Simulation summary

ZrOF2 [Pca21], electrons; r2SCAN+SOC; Seebeck coefficient S at T = 600 K and doping concentration 1e+18 cm⁻³: -828 μV K⁻¹; Seebeck coefficient S at T = 600 K and doping concentration 1e+19 cm⁻³: -629 μV K⁻¹; Seebeck coefficient S at T = 600 K and doping concentration 1e+20 cm⁻³: -431 μV K⁻¹; Seebeck coefficient S at T = 600 K and doping concentration 1e+21 cm⁻³: -233 μV K⁻¹
O6 Sb2 W1 [P-1, #2], n-type conduction; r2SCAN+SOC; Seebeck coefficient S at T = 600 K and doping concentration 1e+18 cm⁻³: -591 μV K⁻¹; Seebeck coefficient S at T = 600 K and doping concentration 1e+19 cm⁻³: -392 μV K⁻¹; Seebeck coefficient S at T = 600 K and doping concentration 1e+20 cm⁻³: -195 μV K⁻¹; Seebeck coefficient S at T = 600 K and doping concentration 1e+21 cm⁻³: -34 μV K⁻¹
Al2 Ge1 Mg1 N4 [I-42m, #121], n-type conduction; HSE06+SOC; Seebeck coefficient S at T = 600 K and doping concentration 1e+18 cm⁻³: -563 μV K⁻¹; Seebeck coefficient S at T = 600 K and doping concentration 1e+19 cm⁻³: -367 μV K⁻¹; Seebeck coefficient S at T = 600 K and doping concentration 1e+20 cm⁻³: -187 μV K⁻¹; Seebeck coefficient S at T = 600 K and doping concentration 1e+21 cm⁻³: -60 μV K⁻¹
Ba2 F5 O2 V1 [P-1, #2], n-type conduction; HSE06+SOC (remark: The electrons are so heavy that they may hop rather than move in bands, which the calculation assumes); Seebeck coefficient S at T = 600 K and doping concentration 1e+18 cm⁻³: -801 μV K⁻¹; Seebeck coefficient S at T = 600 K and doping concentration 1e+19 cm⁻³: -602 μV K⁻¹; Seebeck coefficient S at T = 600 K and doping concentration 1e+20 cm⁻³: -403 μV K⁻¹; Seebeck coefficient S at T = 600 K and doping concentration 1e+21 cm⁻³: -200 μV K⁻¹
CdCON2H4Cl2 [P-1, #2], n-type conduction; r2SCAN+SOC; Seebeck coefficient S at T = 600 K and doping concentration 1e+18 cm⁻³: -521 μV K⁻¹; Seebeck coefficient S at T = 600 K and doping concentration 1e+19 cm⁻³: -324 μV K⁻¹; Seebeck coefficient S at T = 600 K and doping concentration 1e+20 cm⁻³: -145 μV K⁻¹; Seebeck coefficient S at T = 600 K and doping concentration 1e+21 cm⁻³: -29 μV K⁻¹
luzonite Cu3AsS4, mobile holes (h⁺); r2SCAN+SOC (remark: The undoped crystal's own electrons and holes change the coefficient by 10 μV/K or more up to 10²⁰ per cm³ at 300 K, up to 10²⁰ at 600 K and up to 10²¹ at 900 K, and the second set's often at heavier doping and lower temperature too. Those values hang on the overlap, and on giving electrons and holes the same relaxation time. r2SCAN can close a real gap. HSE06 gives these bands a gap of 0.72 eV); Seebeck coefficient S at T = 600 K and doping concentration 1e+18 cm⁻³: 38 μV K⁻¹; Seebeck coefficient S at T = 600 K and doping concentration 1e+19 cm⁻³: 48 μV K⁻¹; Seebeck coefficient S at T = 600 K and doping concentration 1e+20 cm⁻³: 128 μV K⁻¹; Seebeck coefficient S at T = 600 K and doping concentration 1e+21 cm⁻³: 119 μV K⁻¹
Ag1 As1 O6 Se1 [P312, #149], mobile holes (h⁺); HSE06+SOC; Seebeck coefficient S at T = 600 K and doping concentration 1e+18 cm⁻³: 812 μV K⁻¹; Seebeck coefficient S at T = 600 K and doping concentration 1e+19 cm⁻³: 614 μV K⁻¹; Seebeck coefficient S at T = 600 K and doping concentration 1e+20 cm⁻³: 415 μV K⁻¹; Seebeck coefficient S at T = 600 K and doping concentration 1e+21 cm⁻³: 219 μV K⁻¹
CdGaPS [R3m], holes; r2SCAN+SOC; Seebeck coefficient S at T = 600 K and doping concentration 1e+18 cm⁻³: 605 μV K⁻¹; Seebeck coefficient S at T = 600 K and doping concentration 1e+19 cm⁻³: 408 μV K⁻¹; Seebeck coefficient S at T = 600 K and doping concentration 1e+20 cm⁻³: 219 μV K⁻¹; Seebeck coefficient S at T = 600 K and doping concentration 1e+21 cm⁻³: 84 μV K⁻¹
Ag2MgInF7 [Imma], electrons; HSE06+SOC; Seebeck coefficient S at T = 600 K and doping concentration 1e+18 cm⁻³: -501 μV K⁻¹; Seebeck coefficient S at T = 600 K and doping concentration 1e+19 cm⁻³: -306 μV K⁻¹; Seebeck coefficient S at T = 600 K and doping concentration 1e+20 cm⁻³: -130 μV K⁻¹
Cu2 La2 O2 S1 Se1 [P4mm, #99], mobile holes (h⁺); HSE06+SOC; Seebeck coefficient S at T = 600 K and doping concentration 1e+18 cm⁻³: 646 μV K⁻¹; Seebeck coefficient S at T = 600 K and doping concentration 1e+19 cm⁻³: 449 μV K⁻¹; Seebeck coefficient S at T = 600 K and doping concentration 1e+20 cm⁻³: 261 μV K⁻¹; Seebeck coefficient S at T = 600 K and doping concentration 1e+21 cm⁻³: 104 μV K⁻¹
Li8 N2 Se1 [I41md, #109], n-type conduction; r2SCAN+SOC; Seebeck coefficient S at T = 600 K and doping concentration 1e+18 cm⁻³: -455 μV K⁻¹; Seebeck coefficient S at T = 600 K and doping concentration 1e+19 cm⁻³: -262 μV K⁻¹; Seebeck coefficient S at T = 600 K and doping concentration 1e+20 cm⁻³: -105 μV K⁻¹; Seebeck coefficient S at T = 600 K and doping concentration 1e+21 cm⁻³: -83 μV K⁻¹
As2 Be1 Ge1 [I-42d, #122], mobile holes (h⁺); r2SCAN+SOC (remark: The undoped crystal's own electrons and holes change the coefficient by 10 μV/K or more up to 10¹⁸ per cm³ at 900 K, and the second set's often at heavier doping and lower temperature too. Those values hang on the gap, and on giving electrons and holes the same relaxation time. r2SCAN usually makes a gap too narrow. HSE06 gives these bands a gap of 1.19 eV); Seebeck coefficient S at T = 600 K and doping concentration 1e+18 cm⁻³: 541 μV K⁻¹; Seebeck coefficient S at T = 600 K and doping concentration 1e+19 cm⁻³: 346 μV K⁻¹; Seebeck coefficient S at T = 600 K and doping concentration 1e+20 cm⁻³: 174 μV K⁻¹; Seebeck coefficient S at T = 600 K and doping concentration 1e+21 cm⁻³: 66 μV K⁻¹